| Compound | Symmetry | Theory | Remark | Highest optical phonon frequency at Γ [cm^-1] |
|---|---|---|---|---|
| BaZnO2 | P3121 | r2SCAN | without LO-TO splitting | 629 |